DFT results

Formula & Space group & System & Functional & Remark & Base-10 logarithm of the diffusivity D (m²/s) at 100 °C & Base-10 logarithm of the diffusivity D (m²/s) at 400 °C & Base-10 logarithm of the diffusivity D (m²/s) at 800 °C & Diffusion activation energy Q (from the slope of the Arrhenius plot at 400 °C) [eV] & log₁₀ of the diffusivity prefactor in m²/s at 400 °C \\
\hline
V & Im-3m, #229 & H hopping between interstitial positions, ignoring quantum-mechanical tunneling & RPBE + harmonic transition-state theory on rescaled r²SCAN geometries and vibrations & the same calculation in r2SCAN missed its lab check on activation energies; run without spin, though r2SCAN would give the crystal moments; rough, as the barrier is comparable to kT & -7.9 & -7.4 & -7.1 & 0.09 & -6.7 \\